DFT results

Q: What does AM05 give for Ba2NaAgCu2O4 (space group P-1) (remark: doubtful)?
A: The orientationally averaged effective hole mass (harmonic average) is 1.954 m₀.